According to DFT-HSE06, a TlTaF$_{6}$(001) slab in Fm-3m, #225 (9.4 Å thick) has a calculated energy band gap of 7.00 eV.
According to DFT-HSE06, a V$_{2}$Pt(001) slab in Fmmm, #69 (5.9 Å thick) has a calculated energy band gap of 0.00 eV.